Simulation summary

Crystal & Symmetry & Method & Remark & Maximum zone-center phonon frequency (no LO-TO splitting) [cm⁻¹] \\
\hline
TaWMo2 & Immm & EAM (force field) & without LO-TO splitting & 247 \\
HfZrCSi & P4/mmm & DFT (PBEsol) & without LO-TO splitting & 477 \\
K3NbO2S2 & Fmm2 & DFT (PBEsol) & without LO-TO splitting & 819 \\
InOSc & #166 & DFT (PBEsol) & without LO-TO splitting & 504 \\
TiCoNiCu & P4mm & EAM (force field) & without LO-TO splitting & 269 \\
Au5Ca6Pd & #65 & SevenNet-0 (machine-learned potential) & without LO-TO splitting & 178 \\
Hf3ZrCN2 & R3m & MACE-MPA-0 (machine-learned potential) & without LO-TO splitting & 540 \\
Nb5Ta6 & #12 & PET-OMAD-S (machine-learned potential) & without LO-TO splitting & 190 \\
GdRhSi & Pnma & SevenNet-l3i5 (machine-learned potential) & without LO-TO splitting & 304 \\
Ge2Se2SnTe & #36 & DFT (PBEsol) & without LO-TO splitting & 171 \\
S4Se2TiZr2 & #8 & r2SCAN+D3(BJ) & without LO-TO splitting & 344 \\
MgTi2Ga2 & P4/mbm & PET-MAD-S 1.6 (machine-learned potential) & without LO-TO splitting & 295 \\
Cs2BaCd2O4 & C2/m & SevenNet-l3i5 (machine-learned potential) & without LO-TO splitting & 421 \\
SeTi3 & #63 & MACE-MPA-0 (machine-learned potential) & without LO-TO splitting & 232 \\
CoNi4Al5 & C2/m & PET-OMat-S (machine-learned potential) & without LO-TO splitting & 351 \\
InPd4Sc2Zn & #166 & DFT (PBEsol) & without LO-TO splitting & 226 \\